First-principles data

| Crystal | Symmetry | Case | measured | Method | Remark | Result |
|---|---|---|---|---|---|---|
| rhombohedral AlGaHgO4 | R3m, no. 160 | (11-20)-oriented surface, film thickness 6.3 Å | - | DFT-LDA | - | theoretical smallest direct gap 1.662 eV |
| Si5C4Ge | Cm | Bi substituting for Si (site 2 of 5), 1 in 15 | - | DFT (PBE) | - | substitution energy 4.71 eV |
| FeAl | Pm-3m | (110) surface, 8.3 Å film | - | DFT (PBEsol) | - | surface energy 2.26 J/m2 |
| PbSi5C6 | P3m1 | N substituting for C (site 6 of 6), 16.7% N | - | rSCAN | - | theoretical gap between filled and empty levels 0.000 eV |
| Fe3Co2Ni | P-3m1 | Li substituting for Ni, 1 in 6 | - | PET-OMat-S (machine-learned potential) | - | substitution energy 0.31 eV |
| tetragonal YB2C2 | P4/mbm, no. 127 | - | - | r2SCAN meta-GGA | - | density of states within about 0.4 eV of the Fermi level 0.165 states/eV per atom |
| triclinic SiGe | P1, no. 1 | neutral Ge-on-Si antisite (site 2 of 6), simulation box of 36 atoms | - | DFT (PBE) | - | mean outward shift of the defect site's first shell of neighbours 0.044 Å; largest shift of a host atom 0.045 Å |
| ferroelectric LiTaO3 | R3c | neutral Li vacancy, 40-atom cell | - | DFT (PBEsol) | - | net spin moment of the cell 1 μB; largest spin moment on one atom 0.111 μB |
| hexagonal MoWO4 | P-6m2, no. 187 | - | - | PBE+D3(BJ) | doubtful | mean electronic relative permittivity 9.318 |
| trigonal YGe2SbTe5 | P3m1, no. 156 | neutral Te-on-Sb antisite, vs. pure elements, 36 atoms/cell | - | rev-vdW-DF2 | - | formation energy 1.09 eV |
| KFe2As2 | I4/mmm | (101) surface, 7.2 Å film | - | DFT (PBEsol) | doubtful: it includes the strain energy of another functional's geometry | surface energy 1.03 J/m2 |
| epsilon-SnAg3 | Pmmn, no. 59 | (100)-oriented surface, film thickness 4.9 Å | - | r2SCAN+rVV10 | - | work function 4.49 eV |
| 2H-tantalum disulfide | - | nanosheet, 2 layers thick | - | PBE+D3(BJ) | - | density of states within about 0.2 eV of the Fermi level 0.741 states/eV per atom |
| AlB2-type titanium diboride | P6/mmm, no. 191 | neutral interstitial C atom, simulation box of 24 atoms | - | r2SCAN meta-GGA | - | density of states within about 0.4 eV of the Fermi level 0.174 states/eV per atom |
| D022 tantalum trialuminide | I4/mmm, no. 139 | - | formation enthalpy = -26.1 kcal/mol (298 K) | DFT (PBEsol) | - | formation energy -0.32 eV/atom |
| CoZnOS | P3m1 | (11-20) surface, 5.2 Å film | - | DFT-LDA | - | density of states within about 0.2 eV of the Fermi level 0.621 states/eV per atom; spin polarisation near the Fermi level -99.09 %; largest spin moment on one atom 2.469 μB |
| orthorhombic Sn3HfO8 | Pmmm, no. 47 | neutral Sn-site vacancy (site 1 of 3), simulation box of 24 atoms | - | HSE06 hybrid DFT | doubtful | theoretical widest gap near the Fermi level 0.786 eV |
| CuSeS | Pca21 | (100) surface, 12.0 Å film | - | DFT (PBE) | - | density of states within about 0.2 eV of the Fermi level 0.568 states/eV per atom |
| hexagonal W2NbCN2 | P-6m2, no. 187 | (11-20)-oriented surface, film thickness 4.3 Å | - | DFT (PBE) | doubtful: it includes the strain energy of another functional's geometry | surface energy 3.12 J/m2 |
| orthorhombic Ga3AsSb2 | Imm2, no. 44 | - | - | DFT (PBEsol) | - | volume 26.5 Å³/atom |
| MgAu2PbSn2 | R3m | (11-20) surface, 9.2 Å film | - | DFT (PBEsol) | - | mean distance to the nearest neighbour 2.770 Å; distance between the film's outermost nuclei 7.221 Å; shortest distance between two atoms 2.671 Å |
| vacancy-ordered double perovskite cesium hexabromoplatinate | - | (110)-oriented surface, film thickness 15.0 Å | - | DFT (PBEsol) | - | ionization potential 6.35 eV |
| orthorhombic Ca2SnO4 (calcium orthostannate) | Pbam, no. 55 | Sb atom occupying a Sn lattice site, 1 out of 4 | - | DFT (PBE) | - | lattice constant a 5.807 Å; lattice constant b 9.844 Å; lattice constant c 3.325 Å; mean distance from the doped site to its 6 nearest neighbours 2.162 Å; change in volume per atom 1.095 % |
| cubic Ti3Sb | - | Bi atom occupying a Sb lattice site, 1 out of 8 | - | DFT (PBEsol) | doubtful: it includes the strain energy of another functional's geometry | substitution energy 1.04 eV |
| monoclinic Bi2YSbS6 | Cm, no. 8 | nanosheet, 1L nanosheet | - | PBE+rVV10L | doubtful | ionization potential 5.94 eV |
| orthorhombic IrTaS4 | Pmn21, no. 31 | nanosheet, 2 layers thick | - | PBE+D3(BJ) | - | cleavage energy 0.52 J/m2 |
| monoclinic BiSbTe3 | C2/m, no. 12 | nanosheet, 2 layers thick | - | r2SCAN+D3(BJ) | - | hole mass (harmonic mean over directions) 0.289 m_e |
| hexagonal PbTaSe2 | P-6m2, no. 187 | (11-20)-oriented surface, film thickness 6.8 Å | - | AM05 | doubtful | density of states within about 0.2 eV of the Fermi level 0.333 states/eV per atom |
| orthorhombic Al2ScGaO6 | Imm2, no. 44 | P atom occupying an O lattice site (next to 2 Al and 1 Sc), 1 out of 24 | - | HSE06 hybrid DFT | - | theoretical widest gap near the Fermi level 1.775 eV; theoretical gap between filled and empty levels 1.775 eV; net spin moment of the cell 1 μB; largest spin moment on one atom 0.312 μB |
| cubic CdZn3Te4 | P-43m, no. 215 | - | - | HSE06 hybrid DFT | doubtful: it includes the strain energy of another functional's geometry | energy of mixing from ZnTe and CdTe in the F-43m structure 8.049 meV/atom |
| FeB-type titanium monosilicide | Pnma, no. 62 | neutral Ti-site vacancy, simulation box of 32 atoms | - | DFT (PBEsol) | - | density of states within about 0.4 eV of the Fermi level 0.485 states/eV per atom |
| rhombohedral BiSbSeTe2 | R3m, no. 160 | nanosheet, 3 layers thick | - | HSE06 hybrid DFT | doubtful | electron affinity 4.08 eV |